First-principles data

With DFT (r2SCAN), we obtain for Bi2 Mn1 O9 Pb3 (P-3m1, no. 164) (lattice parameters set to Ba3MnBi2O9 values) a density of states within about 0.4 eV of the Fermi level of 0.090 states/eV per atom, a spin polarisation near the Fermi level of 6.19 % and a largest spin moment on one atom of 2.904 μB.

With rVV10, we obtain for Ge4 S1 Se6 Te1 (P3m1, no. 156) (lattice parameters set to Pt4SSe6Te values) a density of states within about 0.4 eV of the Fermi level of 0.554 states/eV per atom.

Calculations on YLu2Sc3Pd6 (Immm) (+1% uniaxial strain along [001], other dimensions held) with hybrid DFT (HSE06) yield a density of states within about 0.4 eV of the Fermi level of 0.506 states/eV per atom, an energy relative to the unstrained cell of 0.948 meV/atom and a uniaxial stress, positive in tension of 1.500 GPa.

Calculations on In7 Pt4 Rh2 Sn1 (Pm, no. 6) with hybrid DFT (HSE06) yield a density of states within about 0.4 eV of the Fermi level of 0.363 states/eV per atom.

With DFT (LDA), we obtain for Al10 Nb1 Ni2 Ta1 Ti2 (I4/mmm, no. 139) a density of states within about 0.4 eV of the Fermi level of 0.810 states/eV per atom, a spin polarisation near the Fermi level of 0.38 % and a largest spin moment on one atom of 0.289 μB.

Calculations on Nb1 Se6 Te2 W3 (P-6m2, no. 187) with DFT (LDA) (remark: doubtful: the average over energy may be far from the value at the Fermi level itself, and can even change the other way) yield a density of states within about 0.4 eV of the Fermi level of 0.262 states/eV per atom.

With DFT (r2SCAN), we obtain for Ge5Si4C3 (Pm) (+1.8% shear strain between [001] and [010]) a density of states within about 0.4 eV of the Fermi level of 0.069 states/eV per atom, an energy relative to the unstrained cell of 1.243 meV/atom and a shear stress of 1.354 GPa.

Calculations on S5 Se2 Te1 V4 (P3m1, no. 156) with r2SCAN+D3(BJ) yield a density of states within about 0.4 eV of the Fermi level of 0.329 states/eV per atom, a spin polarisation near the Fermi level of -23.08 % and a largest spin moment on one atom of 1.070 μB.

Calculations on S7 Sn5 (P-3m1, no. 164) with DFT (LDA) yield a density of states within about 0.4 eV of the Fermi level of 0.403 states/eV per atom.

Calculations on C10H8Br2F2Sb2Ni (P-1, no. 2) with BEEF-vdW yield a density of states within about 0.4 eV of the Fermi level of 0.164 states/eV per atom, a spin polarisation near the Fermi level of -8.83 % and a largest spin moment on one atom of 0.445 μB.

Calculations on As4 Hf1 Pd4 Zr2 (Pm, no. 6) (ε_[001] = +1.5%, uniaxial) with mBEEF (remark: doubtful: the average over energy may be far from the value at the Fermi level itself, and can even change the other way) yield a density of states within about 0.4 eV of the Fermi level of 0.210 states/eV per atom.

With PBEsol+SOC, we obtain for Bi1 Cr2 Te6 (P-31m, no. 162) (AFM, alternating (0001) planes) a density of states within about 0.4 eV of the Fermi level of 0.432 states/eV per atom, a largest spin moment on one atom of 2.820 μB, a largest orbital moment on one atom, in size of 0.033 μB and an energy relative to the ferromagnetic start of -39.24 meV per Cr atom.

Calculations on Cu7Fe (I4/mmm) with DFT-PBEsol yield a density of states within about 0.4 eV of the Fermi level of 0.678 states/eV per atom and a largest spin moment on one atom of 2.573 μB.

With DFT (LDA), we obtain for Ge1 S4 Sc2 (Fmmm, no. 69) a density of states within about 0.4 eV of the Fermi level of 0.244 states/eV per atom.

Calculations on Ge1 Ru4 Si1 (Pmc21, no. 26) with DFT-PBEsol yield a density of states within about 0.4 eV of the Fermi level of 0.836 states/eV per atom, a shear modulus (Hill average) of 107.0 GPa, a Young's modulus (Hill average) of 284.0 GPa, a Poisson's ratio (Hill average) of 0.327, a longitudinal speed of sound in a polycrystal of 6.271 km/s and a transverse speed of sound in a polycrystal of 3.182 km/s.

Calculations on Hf2CoAl3 (P63/mmc) with DFT-PBEsol yield a density of states within about 0.4 eV of the Fermi level of 0.879 states/eV per atom, a spin polarisation near the Fermi level of 0.16 %, a shear modulus (Hill average) of 94.32 GPa, a Young's modulus (Hill average) of 230.9 GPa, an elastic constant C11 of 257.4 GPa and an elastic constant C12 of 80.30 GPa.